Simulation summary

Compound; Symmetry; Case; Method; Result; measured
spinel CdGa2O4; Fd-3m; +1% biaxial strain in the (001) plane; GFN1-xTB (tight binding); volume 12.4 Å³/atom; -
GaSb; P63mc; on the lattice of InSb; LDA; "elastic constant C44 21.33 GPa; Poisson's ratio (Hill average) 0.046; longitudinal speed of sound in a polycrystal 3.268 km/s; transverse speed of sound in a polycrystal 2.255 km/s; elastic Debye temperature 226.1 K"; "unstrained GaSb (F-43m): longitudinal speed of sound = 4.3 km/s, transverse speed of sound = 2.52 km/s, Debye temperature = 266 K; unstrained GaSb (zincblende, F-43m): Poisson's ratio = 0.31"
Si2GeN4; P2_1/m, No. 11; -; HSE03; calculated band gap 5.00 eV; -
Li8SnO6 (octalithium stannate); P6_3cm, No. 185; -; HSE06; calculated smallest direct gap 4.251 eV; -